formula	symmetry	system	measured	method	remark	result
Al$_{16}$Nb$_8$C$_{20}$F	R$\bar{3}$m, no. 166	without spin polarization	-	r²SCAN	-	cell volume per atom 11.2 A^3/atom
Magnéli phase V$_9$O$_{17}$	-	-	-	r²SCAN+U	-	free energy of adsorption ΔG$_{ads}$ of OH 0.29 eV; overpotential for water oxidation to O₂ 1.04 V; ΔG(OH* → O*) 0.58 eV
ordered Hf$_{0.25}$Ti$_{0.75}$O$_2$(0 1 0) surface	P$\bar{1}$, no. 2	-	-	r²SCAN+rVV10	-	ionization energy 7.78 eV
BaBiO$_4$B	Pnma, no. 62	-	-	r²SCAN+rVV10	-	density 6.63 g/cc; energy relative to competing phases -14 meV per atom; cohesive energy of the solid 5.66 eV/atom
IrNi$_{15}$Sr$_{16}$O$_{48}$(1 1 $\bar{1}$) surface	Cm, no. 8	-	-	r²SCAN	-	specific surface energy 1.06 J m-2
SrAs2O6	P63/mcm	-	-	HSE06	-	calculated bandgap 5.57 eV
LaCsP$_2$S$_6$	P2$_1$/c, no. 14	-	-	r²SCAN	-	B$_0$ 22 GPa
MnHfSi(1 0 1) surface	Pnma, no. 62	-	-	r²SCAN	on (101), nearest to Hf	r²SCAN barrier height ΔE‡ for dissociating adsorbed H$_2$ 0.04 eV; H$_2$ dissociation TS energy (r2SCAN) -0.32 eV
Nb$_2$Se$_2$S	P2$_1$/m, no. 11	-	-	r²SCAN	-	formation enthalpy -1.10 eV/atom
ZrTi2Ga4	I4/mmm	(101) surface	-	learned potential, on a structure that it relaxed and DFT didn't	-	H adsorption energy from a machine-learned potential (geometry optimized with that potential, not DFT) -0.46 eV; N adsorption energy from a machine-learned potential (geometry optimized with that potential, not DFT) -1.16 eV; MLIP-predicted adsorption energy difference (H minus N) at the MLIP-optimized geometry without DFT reoptimization 0.70 eV
MgHfO3	R-3	(11-20) surface	-	r²SCAN	-	r2SCAN E$_{ads}$(H$_2$, molecular) -0.17 eV
3R-tantalum disulfide	-	-	TaS2 (phase not stated): formation enthalpy -354 kJ/mol (298.15 K)	optB86b-vdW	-	formation enthalpy -1.13 eV/atom
Ba2Zr7O16	R-3	-	-	HSE06	-	calculated bandgap 5.43 eV
α-lanthanum metaborate	-	-	-	an optimally tuned hybrid (PBE-based)	-	optimally tuned short-range exact-exchange fraction 33.5 %; Wannier function spread (tuning orbital) 0.98 Å²
La$_3$BO$_3$N$_2$	Pnma, no. 62	-	-	r²SCAN	-	modulus of elasticity in shear 57 GPa; elastic modulus (E) 149 GPa
Ni$_3$Cu$_2$Li$_5$O$_{10}$	P$\bar{1}$, no. 2	-	-	r²SCAN	-	density 4.91 g/cc; energy relative to competing phases 39 meV per atom; cohesive energy of the solid 4.33 eV/atom
ordered ZnSn$_{0.5}$Si$_{0.5}$P$_2$(1 1 4) surface	I$\bar{4}$, no. 82	-	-	r²SCAN+rVV10	-	specific surface energy 1.14 J m-2
V$_5$C$_2$(1 1 $\bar{1}$) surface	C2/m, no. 12	-	-	r²SCAN	-	specific surface energy 3.03 J m-2
Mg3TeSe2	P-3m1	(01-11) surface	-	r²SCAN+rVV10	-	specific surface energy 0.53 J m-2
Mn$_2$Lu$_2$Si$_2$C	C2/m, no. 12	-	-	r²SCAN	-	cell volume per atom 15.4 A^3/atom
CsK(ClO4)2	P21/m	-	-	r²SCAN	-	magnetic moment 0.00 Bohr magnetons per atom
TmZn2	Imma	-	-	r²SCAN	-	formation enthalpy -0.46 eV/atom
Ca$_2$BaBr$_6$	P$\bar{3}$1m, no. 162	-	-	r²SCAN+rVV10	-	formation enthalpy -2.35 eV/atom
NbNi6Te2	I-4m2	-	-	r²SCAN	-	B$_0$ 130 GPa
CuCaBa$_4$Si$_8$B$_4$O$_{28}$	Fmm2, no. 42	-	-	r²SCAN	-	B$_0$ 94 GPa
m-lanthanum vanadate	-	-	-	HSE06	-	calculated direct band gap 5.37 eV; density 5.05 g/cc; energy relative to competing phases 27 meV per atom
NiHg$_7$Cs$_8$H$_8$F$_{48}$	Cm, no. 8	-	-	r²SCAN	-	modulus of elasticity in shear 7 GPa; elastic modulus (E) 18 GPa
FeMn$_2$Si	F$\bar{4}$3m, no. 216	-	-	GGA-PBEsol	-	cell volume per atom 10.5 A^3/atom
MoRu2	C2/m	-	-	r²SCAN	-	density 11.63 g/cc; cohesive energy of the solid 6.10 eV/atom; density of states at the Fermi level 0.816 per eV per atom
MgCdTe2	R3m	-	-	r²SCAN+rVV10	-	density 4.79 g/cc; energy relative to competing phases 2 meV per atom; cohesive energy of the solid 2.81 eV/atom
Cu$_4$Ge	I4/m, no. 87	N interstitial (N$_{i}$)	-	r²SCAN	-	binding energy for single-N insertion -2.02 eV; effective volume of one added nitrogen atom 10.7 Å³; net cell magnetic moment change ΔM for one added N atom 0.00 Bohr magnetons
Dy2PdZn16	R3m	(0001) surface	-	r²SCAN	on the DyZn3 side of (0001), next to Dy and Zn	DFT-r2SCAN energy of side-by-side CH$_4$ dissociation products 0.01 eV